orthorhombic Cd₃MnTe₄ [#25] ((001)-plane biaxial strain: +4.5%) was studied in r2SCAN, where its electron effective mass equals 0.14 electron masses. Within PBE, cubic titanium mononitride [#225] (cell parameters taken from InN) is found to have a density of states within about 0.2 eV of the Fermi level of 0.704 states/eV per atom, a mean Fermi velocity of 4.687 10⁵ m/s, an elastic constant C11 of 40.44 GPa, an elastic constant C12 of 42.56 GPa and an elastic constant C44 of 110.7 GPa. Within PBE, trigonal Cu₂GaAlO₄ [#164] is found to have a bulk modulus of 159 GPa. Within PBEsol, RhTe [P63/mmc] (on the lattice of RhBi) is found to have a density of states within about 0.2 eV of the Fermi level of 0.680 states/eV per atom, a mean Fermi velocity of 5.149 10⁵ m/s, a Drude plasma energy (mean over directions) of 5.915 eV, a Drude plasma energy (in the basal plane) of 5.559 eV, a Drude plasma energy (along c) of 6.568 eV and a resistivity times mean free path, ρλ (mean over directions) of 9.525 10⁻¹⁶ Ω m². Within rev-vdW-DF2, monoclinic Mo₄SSe₃Te₄ [#6] (uniaxial strain ε = -0.8% along [010]) is found to have a volume of 23 Å³ per atom. Sc2GeHfO6 [R-3] (at 3 GPa) was studied in r2SCAN, where its hole mass (harmonic mean over directions) equals 1.237 m_e. orthorhombic PbSi₂Ge₃ [#21] ((010)-plane biaxial strain: -3%) was studied in PBE, where its lattice constant a equals 5.663 Å, its lattice constant b equals 17.94 Å, its lattice constant c equals 5.714 Å, its density equals 5.506 g/cm³, its mean distance to the nearest neighbour equals 2.465 Å and its shortest distance from Pb to its first shell of neighbours equals 2.665 Å. Within PET-OMat-S (machine-learned potential), BeZnSe2 [P3m1] is found to have a volume of 20 Å³ per atom. rhombohedral Na₆CSe [#166] was studied in PBEsol, where its volume equals 27 Å³ per atom. Within GFN1-xTB (tight binding), rhombohedral Ge₂C₃ [#160] (under 4 GPa) is found to have a volume of 11 Å³ per atom. Within PBE, Ga5AlP6 [P3m1] (+1% uniaxial strain along [1-100], other dimensions held) is found to have an electron effective mass of 0.17 electron masses. Within PBE, cubic AgAu₇ [#225] is found to have a formation energy of 0.0 eV per atom. monoclinic Sc₂InGaO₆ [#8] (+1.5% [010] uniaxial strain, lateral dimensions fixed) was studied in PBE (remark: doubtful), where its hole mass (harmonic mean over directions) equals 1.643 m_e. Within PBE, monoclinic Sr₂RuSnO₆ [#12] (uniaxial strain ε = +1% along [001]) is found to have a volume of 13 Å³ per atom. Within PBEsol, a sheet of LiGaSSe (cell parameters taken from InGaSSe) (remark: doubtful) is found to have an ionization energy of 5.8 eV. orthorhombic Ba₂CaSn₃O₉ [#38] was studied in rigid-ion Morse (force field) (remark: doubtful; without LO-TO splitting), where its highest zone-center phonon equals 786 cm⁻¹. Within SevenNet-l3i5 (machine-learned potential), orthorhombic BaPbHf₂O₆ [#25] is found to have a volume of 15 Å³ per atom. HfGeSiO6 [P2] was studied in PBEsol, where its density equals 3.844 g/cm³, its mean distance to the nearest neighbour equals 1.695 Å, its lattice constant a equals 5.327 Å, its lattice constant b equals 6.098 Å, its lattice constant c equals 5.616 Å and its β of the conventional cell equals 117.3 °. Within rigid-ion Morse (force field), SnSiO4 [Ima2] (remark: without LO-TO splitting) is found to have a highest zone-center phonon of 999 cm⁻¹. Ta4Si3Ge [Pmmm] was studied in AM05, where its density of states within about 0.2 eV of the Fermi level equals 0.415 states/eV per atom. hexagonal Ni₃TlTe₃ [#176] was studied in PBEsol, where its density of states within about 0.4 eV of the Fermi level equals 0.846 states/eV per atom. monoclinic ZnInGaTe₄ [#5] ((001)-plane biaxial strain: -3%) was studied in LAK, where its hole mass (harmonic mean over directions) equals 0.246 m_e. tetragonal Ti₂TaNbRu₄ [#123] (+2% [110] uniaxial strain, lateral dimensions fixed) was studied in r2SCAN, where its computed band gap equals 0.0 eV. trigonal In₃GaSe₄ [#156] (uniaxial strain ε = +1% along [0001]) was studied in GW (G0W0 from PBE), where its computed band gap equals 1.1 eV.